Computed values

| formula | symmetry | method | frequency of the highest optical mode at the Γ point (LO–TO splitting included) [cm^-1] | Δn(0) |
|---|---|---|---|---|
| GdAlO3 perovskite | Pnma | r²SCAN, with HSE06's ε∞ | 753 | 0.162 |